Computed values

* FeSi-type ruthenium monosilicide: PET-OMAD-S (machine-learned potential) cell volume per atom 12.9 Å³ per atom
* Mo1 W3 in P4/mmm, tetragonal: AM05 cell volume per atom 15.7 Å³ per atom